formula	space group	system	functional	remark	formation enthalpy [eV]
LaSbTe	P4/nmm	neutral Te interstitial, 24-atom cell, from the pure elements	DFT (r2SCAN)	doubtful	4.3